DFT results

| Formula | Symmetry | Case | Functional | Calculated energy gap [eV] |
|---|---|---|---|---|
| CdAs2O6 (cadmium metaarsenate) | P-31m | cell parameters taken from MnAs2O6 | DFT (PBE) | 2.3 |
| TiWO5 | Pmn2_1 | under biaxial strain of +1.5% in the (100) plane | DFT (PBE) | 1.2 |